Calculated properties

1. fluorine interstitial (F_i) in a-In-Ga-Zn-O with In:Ga:Zn = 4:2:3, charge -1, as a fluoride ion, with F bonded to In at 2.25 Å, In at 2.28 Å, Zn at 2.29 Å: r²SCAN (remark: a learned potential made the glass) highest harmonic frequency from a partial Hessian of the defect atoms only 309 cm-1, net Bader charge of that fluorine atom -0.81 e
2. low-density amorphous InGaZnO4 (mass density 4.75 g/cm³) containing an O_i defect, charge -2, as an oxide ion, with O bonded to Ga at 1.83 Å, Zn at 2.02 Å, In at 2.12 Å: r²SCAN (remark: a learned potential made the glass) highest harmonic frequency from a partial Hessian of the defect atoms only 655 cm-1, net Bader charge of that oxygen atom -1.29 e
3. N on O's site in amorphous In-Zn oxide (In:Zn = 2:1), charge -1, as a nitride ion, with N bonded to Zn at 2.05 Å, In at 2.18 Å, In at 2.18 Å, In at 2.24 Å: r²SCAN (remark: a learned potential made the glass) highest harmonic frequency from a partial Hessian of the defect atoms only 529 cm-1, net Bader charge of that nitrogen atom -1.53 e
4. N_O in amorphous In-Ga-Zn-O (In:Ga:Zn = 2:2:1), charge -1, as a nitride ion, with N bonded to Ga at 1.87 Å, Zn at 1.99 Å, Zn at 2.01 Å, In at 2.20 Å: r²SCAN (remark: a learned potential made the glass) highest harmonic frequency from a partial Hessian of the defect atoms only 692 cm-1, net Bader charge of that nitrogen atom -1.56 e